| Formula | System | Functional | Calculated band gap [eV] |
|---|---|---|---|
| Ba2Ag | (100) film, about 12 Å thick, with Cd for the outermost Ag | HSE | 0.00 |